r2SCAN+rVV10 run on single Ir atom adsorbed on clean ZrN(100) (remark: the program warned about an electronic state) finished: distance to the nearest Zr atom (at the easiest hop's saddle) = 2.51 Å, height above the clean surface's outermost atom (at the easiest hop's saddle) = 2.06 Å, Bader charge (at the easiest hop's saddle) = -1.12 e, magnitude of its Hirshfeld spin moment (at the easiest hop's saddle) = 0.10 μB
optB86b-vdW on r2SCAN geometries run on titanium monosilicide in No. 62, Li_Ti (remark: not checked against measurements) finished: solution energy (against bulk Li and bulk Ti) = 2.00 eV
r2SCAN on r2SCAN+rVV10 geometries run on (101) surface of α-cristobalite SiO2 with a single-silanol density of 4.9 nm⁻², intact adsorbed GaMe2(OiPr), surface concentration Γ = 0.61 nm⁻² finished: shift of the vacuum level by the adsorbate (relative to the adsorbate-free surface) = -0.39 eV
HSE06 on r2SCAN+rVV10 geometries run on La,V-codoped polar orthorhombic ZrO2 (Pca2₁) with 3.12% La and 3.12% V on the cation sites, zero stress, one Zr30LaVO64 SQS supercell, coherent switching, oxygen moving across the cation planes, Pbcm pathway (remark: not checked against measurements) finished: switching barrier = 157.5 meV per formula unit
r2SCAN-D4//ωB97X-D3(BJ) run on the gas-phase dissociative electron attachment e⁻ + SbMe2(OSiMe3) → SbMe2 + OSiMe3⁻ (remark: not checked against measurements) finished: thermochemical threshold energy at 0 K = 0.75 eV
r2SCAN meta-GGA run on beryllium interstitial in amorphous Ta50C25N25, initially placed in the largest voids and relaxed, averaged over sites (remark: a learned potential made the glass) finished: magnetic moment of Be (at rest) = 0 μB, distance from Be to its nearest atom (at rest) = 1.69 Å
r2SCAN meta-GGA run on w-aluminum nitride, (Sc_Al + H_i) complex, total magnetic moment 0 μB for q = +1 and 1 μB for q = 0, metastable configuration at q = 0 (remark: one charge is never the lowest (negative U); such barriers missed their lab check, and real ones can be far lower) finished: classical capture barrier from the configuration-coordinate curves (electron capture at charge +1) = 0.02 eV, Marcus capture barrier (electron capture at charge +1) = 0.03 eV
r2SCAN+rVV10 with HSE06 band edges run on galena (lead sulphide) in No. 225, Sb_S, μ_i = μ_i(pure element) for every species (remark: not checked against measurements) finished: formation energy with Fermi level in mid gap = 1.97 eV, most stable charge with Fermi level in mid gap = -1 e
ωB97M-V/SMD//B3LYP-D4 run on Si(CH2Cl)(CH3)2-OSiH3 cluster (model of a silylated oxide or low-k film) undergoing Si-O bond scission by water in aqueous solution, in neat water with 3 additional explicit waters, associative route (remark: this method missed its lab check) finished: electronic energy of the reactant complex relative to the separated reactants = -25.5 kJ/mol, electronic energy of the first transition state relative to the separated reactants (Si-O forms) = 73.2 kJ/mol, electronic energy of the first intermediate relative to the separated reactants (adduct) = 69.1 kJ/mol, electronic energy of the second transition state relative to the separated reactants (H transfer) = 76.2 kJ/mol, electronic energy of the second intermediate relative to the separated reactants (adduct) = 75.0 kJ/mol, electronic energy of the third transition state relative to the separated reactants (Si-O breaks and 2 H transfers) = 84.5 kJ/mol
DFT (PBEsol) run on diffusion of the pair of substitutional Mn and a vacancy on Si sites in bulk C11b MoSi2 (remark: not checked against measurements) finished: migration barrier = 0.70 eV
harmonic transition-state theory on optB88-vdW//rev-vdW-DF2 run on the reaction CCHCHCHCO* → CCHCHCHC* + O* on Ir(100) (remark: the same calculation in rev-vdW-DF2 missed its lab check on barriers) finished: log10 of the forward rate constant in s⁻¹ (200 °C) = 6.5, log10 of the forward rate constant in s⁻¹ (300 °C) = 7.6, log10 of the forward rate constant in s⁻¹ (400 °C) = 8.4, log10 of the backward rate constant in s⁻¹ (300 °C, per site at unit coverages) = 7.3
rev-vdW-DF2 on r2SCAN+rVV10 geometries run on La2O3 (amorphous), reaction La-O + NH3 → La-NH2 + H-O of one molecule with one La-O bond, one typical site: 2.46 Å bond, attacked La with 7 O neighbors, leaving O with 4 La neighbors, angles to the bond 104°, 106° and 135° (remark: barely checked against measurements; a learned potential made the glass; other bonds change too; probably about 0.2 eV too low, to judge by coupled cluster on molecules; the search is unsure in glasses with a metal; includes the molecule's move from another atom, where it may react more easily; the attacked bond doesn't fully break) finished: activation barrier (from the molecule's lowest state beside the bond) = 1.16 eV
HISS run on monoclinic zirconium oxide in No. 14, Zr_i, N↑ − N↓ equivalent to 0 μB at q = +4 and 1 μB at q = +3 (remark: an unsure charge correction; such values missed their lab check) finished: emission width at 0 K (electron capture at charge +4) = 0.55 eV
BEEF-vdW on rescaled rev-vdW-DF2 geometries run on one Hf atom replacing one Al atom 5.7 Å under the Al-terminated (100) face of NiAl (remark: the same calculation in rev-vdW-DF2 missed its lab check on pure metals; the clean slab may be magnetic) finished: substitution energy (Hf taken from solid Hf, Al returned to solid Al) = 0.91 eV
r2SCAN+rVV10 run on vacancy-compensated, anion-doped Pca2₁ HfO2 with N on 3.12% of anion sites and 1.56% of O sites empty, (001) film, biaxial misfit strain 0%, Hf32O61N2 computational cell finished: mean Bader charge of Hf = 2.71 e, mean Bader charge of O = -1.37 e, mean Bader charge of N = -1.74 e
PBEsol on r2SCAN geometries run on IrO2 in P42/mnm, dissolved Pd, rich limits set by the pure elements or spontaneous vacancies, ignoring other compounds (remark: not checked against measurements) finished: equilibrium activation energy of diffusion as an interstitial, from its most stable site (Ir-rich) = 4.19 eV, equilibrium activation energy of diffusion as an interstitial, from its most stable site (O-rich) = 6.84 eV
r2SCAN meta-GGA run on cubic yttrium(III) oxide in No. 206, (Si_Y + O_i) complex, charge +1, C1 symmetry, local vibrational mode: the 4th highest of 5 (remark: its lab check passed, but had no case like this) finished: harmonic wavenumber = 807 cm-1, harmonic wavenumber (³⁰Si in place of ²⁸Si at the defect's Si) = 803 cm-1
LAK with a full core hole on r2SCAN geometries run on a-In-Zn-O (cation ratio In:Zn = 2:1), O atom (neighbours Zn at 2.04 Å (which has 4 O), In at 2.14 Å (6 O), In at 2.17 Å (6 O), In at 2.21 Å (6 O)), quenched, defect-free, sample ID 8, 1 eV broadening applied, energy calibrant: measured ZnO peak (remark: such values missed their lab check; a learned potential made the glass) finished: onset of the O K-edge absorption (where the cross-section reaches 0.25 Mb) = 531.76 eV, centroid of the O K-edge absorption (over 528 to 548 eV) = 538.41 eV, peak energy of the O K-edge absorption (1st of 3 peaks) = 533.6 eV, peak energy of the O K-edge absorption (2nd of 3 peaks) = 535.9 eV, peak energy of the O K-edge absorption (3rd of 3 peaks) = 537.9 eV
DFT (PBEsol) run on In-doped wurtzite ZnO with In on 8.33% of cation sites and charge-compensating vacancies on 4.17% of cation sites, fully relaxed Zn42In4O48 supercell, one special quasi-random structure (remark: not checked against measurements; the gap is narrow, which makes responses unsure) finished: static permittivity perpendicular to c (at fixed strain) = 10.30, static permittivity along c (at fixed strain) = 14.27
DFT (PBEsol) run on Si diffusion along the Σ13 (510)[001] symmetric tilt grain boundary in fcc Al (remark: the same calculation in r2SCAN missed its lab check; may depend on the cell's width) finished: activation energy including any defect formation (along [001]) = 0.33 eV, activation energy in the easiest direction minus the bulk's = -0.95 eV, activation energy in the easiest direction minus the bulk's, plus the segregation energy = -1.29 eV
RPBE//r2SCAN+rVV10 run on otherwise H-covered Ge(001)-2×1, reaction SnH2* → Sn* + H2(g) (elimination from an adsorbed fragment; the group's H leaves with one of its own H atoms) bridging neighbouring atoms of two dimers in one row (Ge and Ge), 2.56 nm² cell (remark: not checked against measurements) finished: activation barrier = 1.48 eV, reverse barrier (from the adsorbed products) = 1.27 eV
r2SCAN on HSE06 geometries run on α-gallium(III) nitride, (Ca_Ga + In_Ga) complex, charge 0, spin 1/2, about C1 symmetry, nucleus: Ga with 4 N at 1.93 to 1.96 Å, 1.96 Å from the atom with the most spin (remark: the isotropic part lacks core polarization; in a test radical the isotropic part was over 25% off the all-electron value) finished: isotropic ⁶⁹Ga hyperfine coupling a = -87.9 MHz, axial ⁶⁹Ga hyperfine coupling b (A∥ = a + 2b) = 2.04 MHz
HSE06 hybrid DFT run on monoclinic HfO2 in P21/c, Y on Hf's site next to interstitial Cu, charge +1, spin 1/2, about C1 symmetry, nucleus: Y with 7 O at 2.16 to 2.34 Å, part of the defect, 3.0 Å from the atom with the most spin (remark: hardly checked against measurements for such a metal; the isotropic part lacks core polarization) finished: isotropic ⁸⁹Y hyperfine coupling a = 1.11 MHz, axial ⁸⁹Y hyperfine coupling b (A∥ = a + 2b) = 0.05 MHz
r2SCAN meta-GGA run on amorphous In-Ga-Zn oxide (In:Ga:Zn = 1:1:2), In atom (bonded to 6 O; 3.59 Å from the defect) at interstitial H (charge -1; as a hydroxyl; nearest metals Zn at 2.4 Å, Zn at 2.4 Å, Zn at 2.5 Å, Zn at 2.8 Å and In at 2.9 Å) (remark: such values missed their lab check, which had only other elements; a learned potential made the glass; it may ionize in a larger cell; metals trap two of the electrons, and in HSE06 such forms are almost never as stable as charge +1; includes a lasting rearrangement of the glass) finished: quadrupole coupling C_Q of ¹¹⁵In = 130 MHz, field-gradient asymmetry η = 0.57
HSE06 hybrid DFT run on missing O atom with 2 H atoms added, near the boundary of amorphous HfO2 on amorphous Al2O3, depth in a-Al2O3 = 0.1 Å, relative to interface 1 (remark: one site in one model; the passivant doesn't stay bonded at the defect; the defect moves or rebonds away from this site; its depth differs with its charge) finished: net spin moment (charge state +4) = 0.00 μB
rev-vdW-DF2//r2SCAN+rVV10 run on β-Si3N4(0001) terminated with 6.0 NH2 and 6.0 NH groups per nm², reaction N-H* + Ta(OEt)5 → N-Ta(OEt)4* + EtOH (first ligand exchange), simulation cell of area 1.50 nm² (remark: r2SCAN+rVV10 missed its lab check on barriers) finished: activation barrier (from the adsorbed state) = 0.79 eV, transition-state energy (relative to the separated reactants) = -0.42 eV, reverse barrier (from the adsorbed products) = 0.15 eV, overall barrier (largest rise from any state to a later one, desorption included) = 1.11 eV
DFT (PBEsol) run on RuAl(110)/α-quartz SiO2(0001) CSL heterointerface (O-terminated SiO2) with interstitial H, 1.26 nm² of interface per solute atom, surface cell ratio 10:6, relative rotation 0°, residual SiO2 strain 1.1% / -1% (remark: the same calculation in r2SCAN missed its lab check; an idealized interface, with no sites tried inside the SiO2; the partner has distorted; the fracture surfaces are metastable; the interface was relaxed in a higher electronic state; the conductor would break within itself first; the bare oxygen-rich face may have a lower form) finished: Rice-Wang change in the work of separation per solute atom (negative if embrittling) (solute on the RuAl fracture surface) = 0.09 eV
r2SCAN meta-GGA run on O at the Σ3 (112)[1-10] symmetric tilt grain boundary of bcc Ta, most energetically favourable interstice, solute density of one atom per 0.80 nm² (remark: this method missed its lab check) finished: segregation energy from an interstitial site in bulk Ta (negative if bound) = -0.32 eV
HSE06 on r2SCAN geometries run on a-In-Ga-O (cation ratio In:Ga = 2:1), In atom (bonded to 5 O; 3.00 Å from the defect) at interstitial H (charge -1; as a hydroxyl; nearest metals Ga at 2.4 Å, In at 2.5 Å, In at 2.7 Å, In at 2.9 Å and In at 3.0 Å) (remark: such values missed their lab check, which had only other elements; a learned potential made the glass; the structure isn't a minimum in HSE06; it may ionize in a larger cell; metals trap two of the electrons, and in HSE06 such forms are almost never as stable as charge +1) finished: quadrupole coupling C_Q of ¹¹⁵In = 345 MHz
transition-state theory on RPBE//r2SCAN+rVV10 run on otherwise clean Si0.5Ge0.5(001)-(2×1) strained to the Si lattice constant (−2.0%), reaction SiH2Cl* → SiH2* + Cl* (decomposition of an adsorbed fragment; the group's Cl moves to a surface Si atom that is three or more bonds from its site, and its Si atom bonds to a surface Si atom that is two bonds from its site) at the two atoms of one dimer (Si-SiH2Cl and Si-Cl), surface supercell of 2.36 nm² (remark: r2SCAN+rVV10 missed its lab check on barriers; a state with two lone dangling bonds may have a lower, spin-polarized form; one random arrangement of the alloy; the reference surface relaxed to a lower form) finished: log10 of the rate constant of crossing the barrier in s⁻¹ (400 °C) = 6.4, log10 of the rate constant of crossing the barrier in s⁻¹ (600 °C) = 7.7, log10 of the rate constant of crossing the barrier in s⁻¹ (800 °C) = 8.5, log10 of the rate constant of crossing the barrier in s⁻¹ (1000 °C) = 9.0
B3LYP-D4/C-PCM with 12 explicit outer waters run on [Ta(C4H3O6)(OH)4]2- (solvent: water), octahedral, singlet, ligand bound by 1 alcohol O and 1 carboxyl O, protonated at alcohol O; ligand, in any protonation state: L-tartrate finished: mean bond length from Ta to the ligand's alcohol O = 1.970 Å, mean bond length from Ta to the ligand's carboxyl O = 2.197 Å, mean bond length from Ta to hydroxide = 1.979 Å, number of hydrogen bonds donated to the outer waters = 3, number of hydrogen bonds accepted from the outer waters = 9
r2SCAN+rVV10 run on m-phase HfO2 (P21/c) containing magnesium at 6.25% and niobium at 12.5% of all cations, fully relaxed Hf26Nb4Mg2O64 supercell, one special quasi-random structure (remark: not checked against measurements) finished: mean optical permittivity = 4.73